NbCu5 (P6322) by r²SCAN => E<sub>f</sub> 0.18 eV atom⁻¹
AlAs<sub>6</sub>Ga<sub>7</sub>Sb<sub>2</sub> (R3, rhombohedral) by PET-OMAD-S (machine-learned potential) => E<sub>f</sub> -0.16 eV atom⁻¹